Simulation summary

Crystal & Case & Theory & Remark & Result \\
\hline
Si(110), with one H on each top Si atom & etch step (*Si)(*SiH)2Si(NH2) + HCl(g) → (*Si)(*SiH)SiCl(NH2) + *SiH2 (HCl breaking the Si-Si chain bond), 1.25 nm² cell & HSE06-D3(BJ)//r²SCAN+rVV10 & its k-points omit Γ, so the gap may be too wide & calculated gap between the highest occupied and lowest unoccupied levels of the thin slab before reaction, including surface states 2.50 eV; slab HOMO energy vs. vacuum before the reaction step -5.48 eV; E_LUMO − E_vac of the slab before reaction -2.98 eV; calculated E_g of the thin slab at the TS, surface states included 2.46 eV; calculated energy gap E_g of the thin slab with its surface states after reaction, before product desorption 2.37 eV \\
low-quartz SiO2 (0001) surface covered with geminal silanols at 9.7 OH groups per nm² & etch step (*O)2SiF(OH) + HF(g) + HF(g) → (*O)2SiF2 + HF(g) + H2O(g) (HF replacing OH, with a second HF as the proton's relay), 1.44 nm² cell & HSE06-D3(BJ)//r²SCAN+rVV10 & - & calculated gap between the highest occupied and lowest unoccupied levels of the thin slab before reaction, including surface states 7.45 eV; slab HOMO energy vs. vacuum before the reaction step -9.12 eV; E_LUMO − E_vac of the slab before reaction -1.67 eV; calculated electronic band gap of the thin slab model at the end of the step, including surface states, with any evolved gas removed 7.41 eV; position of the slab's highest occupied electronic level after the step and loss of any gaseous product (vacuum level set to zero) -9.10 eV; E_LUMO − E_vac of the slab (after the step, any gaseous product desorbed) -1.70 eV \\
pristine β-Si3N4(0001) & etch step CHF3(g) → CHF (on 1 N) + 2 F (each on 1 Si), with the surface's Si-N parted, and Si-N and Si-N formed (CHF3 breaking its C-F bond), 1.50 nm² cell & HSE06-D3(BJ)//r²SCAN+rVV10 & the surface is metastable, as it has a lower form & calculated gap between the highest occupied and lowest unoccupied levels of the thin slab before reaction, including surface states 3.77 eV; slab HOMO energy vs. vacuum before the reaction step -6.76 eV; E_LUMO − E_vac of the slab before reaction -2.99 eV; calculated E_g of the thin slab at the TS, surface states included 1.32 eV; calculated energy gap E_g of the thin slab with its surface states after reaction, before product desorption 2.72 eV \\
(100) surface of Si0.5Ge0.5 in the 2×1 reconstruction with one Cl at each end of every dimer & etch step (*Ge)SiCl3 + H(g) → *Ge• + SiHCl3(g) (H• breaking the last Si-Ge back bond, from the Si side; once the site has reacted with 2 Cl2), at a site with one Si that starts bonded to Cl at 2.07, Cl at 2.07, Cl at 2.08, Cl at 2.69 and Ge at 2.55 Å, whose 2.55 Å bond breaks, 1.22 nm² cell & HSE06-D3(BJ)//r²SCAN+rVV10 & includes the strain of a crowded layer; its k-points omit Γ, so the gap may be too wide; one random arrangement of the alloy & calculated gap between the highest occupied and lowest unoccupied levels of the thin slab before reaction, including surface states 1.97 eV; slab HOMO energy vs. vacuum before the reaction step -6.76 eV; E_LUMO − E_vac of the slab before reaction -4.78 eV \\